First-principles data

## underdense amorphous InGaZnO₄ of density 4.75 g/cm³, O atom (bonded to 2 In, 1 Ga and 1 Zn; 2.65 Å from the defect) at an O vacancy holding one H (charge -1; as H on metal; the missing O was bonded to 1 In, 1 Ga and 2 Zn; nearest metals Zn at 1.7 Å, Ga at 2.0 Å, Zn at 2.3 Å, In at 2.5 Å and Zn at 3.2 Å)
DFT (r2SCAN) results
remark: not checked against measurements; a learned potential made the glass; it may ionize in a larger cell; metals trap two of the electrons, and in HSE06 such forms are almost never as stable as charge +1; without the cell's charged background, about 0.2 eV higher per unit of positive charge; with the core hole its sign may differ
initial-state oxygen 1s core-electron binding energy minus its mean value in the film without defects: -0.33 eV
change in the atom's initial-state O 1s binding energy on introducing the defect: -0.26 eV